1. BMg₃N₃ (P4/mmm), B-site Ga (Ga_{B}), substituted fraction x = 1/8: DD-PBE0 (remark: doubtful) theoretical widest gap near the Fermi level 1.522 eV
2. Mg₂O₄Pd (Cmmm), Pd-site Cu (Cu_{Pd}), substituted fraction x = 1/4: r²SCANh theoretical widest gap near the Fermi level 1.348 eV, theoretical gap between filled and empty levels 1.348 eV, net spin moment of the cell 1 μB, largest spin moment on one atom 0.435 μB